isolated neutral Al–Tl atom pair, lowest electronic state found, head-on collision, by centre-of-mass energy
functional: scalar-relativistic LDA
remark: not checked against measurements; lacks spin-orbit coupling, which matters here
r_min(E = 1 eV): 1.931 angstrom
r_min(E = 3 eV): 1.811 angstrom
r_min(E = 10 eV): 1.591 angstrom
r_min(E = 30 eV): 1.338 angstrom
r_min(E = 100 eV): 1.058 angstrom

an isolated pair of neutral Ge and Bi atoms, lowest electronic state found, head-on collision, by centre-of-mass energy
functional: scalar-relativistic ωB97M-V
remark: not checked against measurements; lacks spin-orbit coupling, which matters here
r_min(E = 1 eV): 1.941 angstrom
r_min(E = 3 eV): 1.852 angstrom
r_min(E = 10 eV): 1.673 angstrom
r_min(E = 30 eV): 1.449 angstrom
r_min(E = 100 eV): 1.177 angstrom

isolated neutral Ca–Y atom pair, lowest electronic state found, head-on collision, by centre-of-mass energy
functional: scalar-relativistic CCSD(T)
remark: not checked against measurements
r_min(E = 10 eV): 1.746 angstrom
r_min(E = 30 eV): 1.417 angstrom
r_min(E = 100 eV): 1.084 angstrom
r_min(E = 300 eV): 0.819 angstrom
r_min(E = 1000 eV): 0.560 angstrom

isolated neutral Tc–Rh atom pair, lowest electronic state found, head-on collision, by centre-of-mass energy
functional: scalar-relativistic CCSD(T)
remark: not checked against measurements
r_min(E = 3000 eV): 0.4878 angstrom

isolated neutral Y–Pt atom pair, lowest electronic state found, head-on collision, by centre-of-mass energy
functional: scalar-relativistic Hartree-Fock
remark: not checked against measurements; lacks spin-orbit coupling, which matters here
r_min(E = 1 eV): 1.888 angstrom
r_min(E = 3 eV): 1.814 angstrom
r_min(E = 10 eV): 1.642 angstrom
r_min(E = 30 eV): 1.435 angstrom
r_min(E = 100 eV): 1.184 angstrom

isolated neutral P–Pb atom pair, lowest electronic state found, head-on collision, by centre-of-mass energy
functional: scalar-relativistic Hartree-Fock
remark: not checked against measurements
r_min(E = 300 eV): 0.849 angstrom
r_min(E = 1000 eV): 0.605 angstrom
r_min(E = 3000 eV): 0.4205 angstrom

isolated neutral Mg–Ba atom pair, lowest electronic state found, head-on collision, by centre-of-mass energy
functional: scalar-relativistic CCSD(T)
remark: not checked against measurements
r_min(E = 1 eV): 2.962 angstrom
r_min(E = 3 eV): 2.357 angstrom
r_min(E = 10 eV): 1.824 angstrom
r_min(E = 30 eV): 1.455 angstrom
r_min(E = 100 eV): 1.070 angstrom
r_min(E = 300 eV): 0.789 angstrom

isolated neutral Mo–Bi atom pair, lowest electronic state found, head-on collision, by centre-of-mass energy
functional: scalar-relativistic PBE0
remark: not checked against measurements
r_min(E = 300 eV): 1.002 angstrom
r_min(E = 1000 eV): 0.749 angstrom
r_min(E = 3000 eV): 0.547 angstrom

isolated neutral B–C atom pair, lowest electronic state found, head-on collision, by centre-of-mass energy
functional: scalar-relativistic MP2
remark: not checked against measurements
r_min(E = 1 eV): 1.050 angstrom
r_min(E = 3 eV): 1.006 angstrom
r_min(E = 100 eV): 0.4921 angstrom
r_min(E = 300 eV): 0.3152 angstrom
r_min(E = 1000 eV): 0.1768 angstrom
r_min(E = 3000 eV): 0.0878 angstrom

isolated neutral V–Sb atom pair, lowest electronic state found, head-on collision, by centre-of-mass energy
functional: scalar-relativistic PBE0
remark: not checked against measurements
r_min(E = 1 eV): 1.962 angstrom
r_min(E = 3 eV): 1.861 angstrom
r_min(E = 10 eV): 1.655 angstrom
r_min(E = 30 eV): 1.411 angstrom
r_min(E = 100 eV): 1.126 angstrom
r_min(E = 300 eV): 0.854 angstrom

isolated neutral Hf–Pb atom pair, lowest electronic state found, head-on collision, by centre-of-mass energy
functional: scalar-relativistic Hartree-Fock
remark: not checked against measurements; lacks spin-orbit coupling, which matters here
r_min(E = 1 eV): 2.314 angstrom
r_min(E = 3 eV): 2.184 angstrom
r_min(E = 10 eV): 1.905 angstrom
r_min(E = 30 eV): 1.613 angstrom
r_min(E = 100 eV): 1.295 angstrom

an isolated pair of neutral Mo and Hf atoms, lowest electronic state found, head-on collision, by centre-of-mass energy
functional: scalar-relativistic MP2
remark: not checked against measurements; lacks spin-orbit coupling, which matters here; less sure, as one determinant describes the pair poorly; far from CCSD(T), as second order isn't enough
r_min(E = 1 eV): 1.644 angstrom